Computed values

| formula | case | theory | remark | result |
|---|---|---|---|---|
| the reaction SiHI2* → SiI2* + H* on Si-terminated hexagonal MoSi2(10-11) | - | optB88-vdW//rev-vdW-DF2 | the same calculation in rev-vdW-DF2 missed its lab check; the surface itself rearranges; an adsorbate has partly split; the saddle has no imaginary mode on a rigid slab; the barrier may be too low, as DFT didn't follow the whole path | forward activation barrier from the adsorbed reactant 0.20 eV |
| gaseous BMe3(NH3) | name: amminetrimethylboron | ωB97X-D3(BJ) | - | ZPE correction 4.223 eV |